Zn2ZrO4 [Fd-3m]
functional: HSE06+BSE
BSE refractive index at 589 nm: 2.083

La2HfZrO7 [Cm], at 15 GPa
functional: HSE06+BSE
BSE refractive index at 589 nm: 2.291